Simulation summary

At the rev-vdW-DF2 level, MoF adsorbed on Mo(110) already carrying 8.9 C adatoms per square nanometre (slab cell with a surface area of 1.12 nm²) (remark: the surface itself rearranges; the layer rearranges into a higher form than its reference, and a lower one may exist; the layer has a lower arrangement that the search missed; may include a further rebuilding of the surface) shows a shortest bond from adsorbate Mo to surface Mo of 2.73 Å and a Mo-F bond length within the adsorbate of 1.88 Å.